| crystal | symmetry | case | theory | remark | result |
|---|---|---|---|---|---|
| Si | - | defect pair of a substitutional arsenic impurity and a substitutional nitrogen impurity, lowest-energy structure taken separately for each charge | r²SCAN | - | lowest principal elastic dipole moment at charge 0 (positive sign: defect expands the lattice) -19.0 eV; median of the three elastic dipole tensor eigenvalues for the defect with charge 0 (positive when the crystal tends to expand) -19.0 eV; largest principal value of the elastic dipole tensor in charge state 0 (positive for lattice expansion) 4.4 eV |
| the gas-phase dissociation MoCp(allyl)(CO) → Mo(allyl)(CO) + Cp | - | - | r²SCAN-D4//ωB97X-D3(BJ) | not checked against measurements; a ground state's spin is unsure | ΔE_diss(0 K) 4.29 eV |
| gas-phase dissociative electron attachment e⁻ + AlF3(NCMe) → AlF3⁻ + MeCN | - | NCMe: acetonitrile | B2GP-PLYP-D3(BJ)//ωB97X-D3(BJ) | not checked against measurements | thermodynamic threshold energy at 0 K 0.44 eV |
| Co | No. 225 | free-standing 0.49 nm thick (110) film, thickness 4 ML, temperature 300 K, current direction [1-10] | GGA-PBEsol | not checked against measurements | G_ball/W 9.23 G₀/nm; ballistic conductance per unit cross-sectional area 1.46 ×10¹⁵ S/m²; area-normalized ballistic conductance relative to bulk 0.878; fraction of bulk conductivity at the same constant scattering time 0.853; majority-spin ballistic conductance fraction G_maj/(G_maj + G_min) 42 % |
| amorphous InGaZnO4 with a low mass density of 5.53 g cm⁻³ | - | O atom (bonded to 2 In and 1 Zn; 3.81 Å from the defect) at an O vacancy holding one H (charge -1; as H on metal; the missing O was bonded to 2 In, 1 Ga and 1 Zn; nearest metals Zn at 1.6 Å, In at 2.0 Å, In at 2.7 Å, Ga at 3.3 Å and Zn at 3.4 Å) | HSE06 on r²SCAN geometries | such values missed their lab check; a learned potential made the glass; metals trap two of the electrons, and in HSE06 such forms are almost never as stable as charge +1; includes a lasting rearrangement of the glass | ¹⁷O QCC (C_Q) 4.62 MHz |
| the aqueous cleavage of the Si-O bond of SiF3-OSi(NH2)3 (a cluster model of silicon oxynitride) by water | - | 3 further explicit waters, in pure water, associative path | LC-ωPBE-D3(BJ)/SMD//B3LYP-D4 | this method missed its lab check; the change with temperature is unreliable; a lower path may exist | log10 of the per-bond transition state theory rate in s⁻¹ at 80 °C in pure H2O 4.0; log10 of the per-bond transition state theory rate in s⁻¹ at 160 °C in pure H2O 5.8 |
| gas-phase reaction Sr(dmap)2 + H2O → Sr(OH)(dmap) + Hdmap | - | dmap: 1-dimethylamino-2-propoxo | transition-state theory on ωB97M(2)//PBE0-D3(BJ) | not checked against measurements; the saddle lies below the separated products; the reactants first form a complex; the barrier from the reactants' complex may be much higher | base-10 logarithm of the per-molecule reaction rate in s⁻¹ at 200 °C and p(co-reactant) = 100 Pa 5.0; base-10 logarithm of the per-molecule reaction rate in s⁻¹ at 300 °C and p(co-reactant) = 100 Pa 5.9; base-10 logarithm of the per-molecule reaction rate in s⁻¹ at 400 °C and p(co-reactant) = 100 Pa 6.5 |
| fcc Cu(111) with one adsorbed Ta atom per cell | - | 89 Å² surface cell | r²SCAN | not checked against measurements; a lower electronic state was found but not used | share of surface-reflected electrons that conserve k∥ 0.25; R_inter (fraction of electrons reflected into another band) 0.00 |
| transition state of the gas-phase reaction CH3C(O)OH + SiF(OSiH3)3 → HF + Si(OSiH3)3(OC(O)(CH3)) | - | singlet path; second reactant: a molecular model of a fluoride; surface modeled: silica | ωB97X-D3(BJ) | - | forming Si–O bond length 1.75 Å; forming-bond Si-O Mayer BO 0.82 |
| gaseous Mo(NtBu)2(OH)⁺ | - | singlet, cation of: bis(tert-butylimido)(hydroxo)molybdenum | ωB97X-D3(BJ) | - | Mo–N distance (center to ligand) 1.697 Å; d(Mo–O) 1.862 Å; N–Mo–N interatomic angle 109 °; smallest N–Mo–O bond angle 106 °; widest N–Mo–O angle 108 ° |
| metal-insulator-metal stack of monoclinic (010) HfO2 with (001) TiN electrodes and an additional oxygen dose of 3.7 × 10¹⁴ atoms/cm² | - | O atom (bonded to 1 Nb at 1.80 Å and 1 Ti at 1.97 Å with an angle of 122°; bonded to the added Nb; 1.9 Å into the monoclinic HfO2(010) from the electrode's outer plane) at Nb on Hf's site (2.9 Å into the monoclinic HfO2(010) from the electrode's outer plane) in a stack | LAK ΔSCF on r²SCAN geometries | atoms' shifts narrowly missed their lab check; one small model of the interface; the shift's zero is unsure by a few tenths of an eV | O 1s CLS vs. the average BE 3–5.5 Å from the metal in defect-free m-HfO2(010) -0.40 eV |
| TiSi2 | No. 70 | C54 phase, b < a < c, (011)[0-11] shear, all other stress components relaxed | RPBE | - | Cauchy shear stress at 1.4% shear strain 1.74 GPa; Cauchy shear stress at 3.5% shear strain 4.30 GPa; Cauchy shear stress at 7% shear strain 8.20 GPa; Cauchy shear stress at 10.5% shear strain 11.8 GPa; Cauchy shear stress at 14% shear strain 14.9 GPa; Cauchy shear stress at 17.5% shear strain 16.8 GPa |
| the reaction NH3* + F* → NH2* + HF* on Mo(110) precovered with 10.7 F per nm² | - | 1.12 nm² cell | harmonic transition-state theory on r²SCAN+rVV10//rev-vdW-DF2 | the same calculation in rev-vdW-DF2 missed its lab check on clean surfaces' barriers; an adsorbed state may be short-lived; the layer has a lower arrangement that the search missed; the layer rearranges into a higher form than its reference, and a lower one may exist | log10 of the reverse rate coefficient in s⁻¹ per surface site at 300 °C, for unit coverages of the reacting species 9.6 |
| gas-phase dissociative ionization e⁻ + Fe(CO)4(CNMe) → Fe(CO)4 + CNMe⁺ + 2 e⁻ | - | CNMe: methyl isocyanide | PBE0-D3(BJ)//ωB97X-D3(BJ) | the double hybrid and the other functionals disagree; a ground state's spin is unsure | thermodynamic threshold energy at 0 K 12.98 eV |
| nonpolar orthorhombic Pbcn polymorph of Hf0.5Zr0.5O2 at an Si cation fraction of 12.5% | - | zero external stress, random alloy modelled by one Hf14Zr14Si4O64 SQS | HSE06 on r²SCAN+rVV10 geometries | not checked against measurements | theoretical band gap (counting any defect levels) 5.75 eV |
| gas-phase reaction BH2N(C(CH3)(NCH(CH3)2))(CH(CH3)2) → CH3CH(CH3)NC(CH3)NC(CH3)CH3 + BH3 | - | - | PBE0-D3(BJ) | not checked against measurements | enthalpy of reaction at 298 K 255.8 kJ/mol; ΔrS at 298 K, 1 bar 156 J/(mol K) |